Task: estimate the LAK on r2SCAN geometries result for an O atom (neighbours Ga at 1.82 Å (which has 3 O), In at 2.18 Å (5 O), In at 2.18 Å (6 O); 3.13 Å from the defect) at an O vacancy (charge +1; the missing O was bonded to 3 In and 1 Ga; nearest metals In at 1.7 Å, Ga at 2.0 Å, In at 2.5 Å, In at 2.5 Å and Zn at 3.3 Å) in low-density amorphous structure of InGaZnO4 at 5.53 grams per cubic centimetre (remark: a learned potential made the glass; this form is never the stable one in HSE06).
Answer: s-orbital spin population in the atom's PAW sphere 0.004 electrons and l = 1 projected spin population in the atom's PAW augmentation sphere 0.059 electrons